First-principles data

We ran r²SCAN, static, by perturbation theory on Li2Si2O5 (C2221) and found that its d_powder(ω = 0) is 0.03 pm/V and its maximum static SHG coefficient for parallel polarizations is 0.04 pm/V. When triclinic LiSi2BO6 (P1) is calculated with r²SCAN, static, by perturbation theory, the d_powder(ω = 0) is 0.37 pm/V and the maximum static SHG coefficient for parallel polarizations is 0.53 pm/V. When trigonal LiPbBO3 (P3) is calculated with r²SCAN, static, by perturbation theory, the d_powder(ω = 0) is 5.92 pm/V and the maximum static SHG coefficient for parallel polarizations is 8.96 pm/V. When monoclinic BaB2O3F2 (P21) is calculated with r²SCAN, static, by perturbation theory, the d_powder(ω = 0) is 0.46 pm/V and the maximum static SHG coefficient for parallel polarizations is 0.92 pm/V.